amorphous In-Ga-Zn-O (In:Ga:Zn = 2:2:1), Ga atom (with a share of the trapped electrons; neighbours O at 1.85, 1.87 and 1.91 Å; nearest metal In at 2.69 Å; 5.87 Å from the defect) at interstitial H (charge -1; as a hydroxyl; nearest metals Zn at 2.5 Å, In at 2.6 Å, In at 2.6 Å, Zn at 2.9 Å and Ga at 3.0 Å) / HSE06 ΔSCF on r²SCAN geometries (remark: not checked against measurements; a learned potential made the glass; metals trap two of the electrons, and in HSE06 such forms are almost never as stable as charge +1; includes a lasting rearrangement of the glass; without the cell's charged background, about 0.2 eV higher per unit of positive charge) / Ga 2p binding energy relative to the average for gallium in the defect-free film: -0.83 eV
wurtzite GaN (P63mc), Li on Ga's site, charge -2, atom: Ga with 4 N at 1.88 to 1.98 Å, 3.1 Å from the defect / PBEsol ΔSCF on r²SCAN geometries (remark: such values missed their lab check, which had only other elements) / Ga 2p core-level shift relative to the perfect crystal: -0.93 eV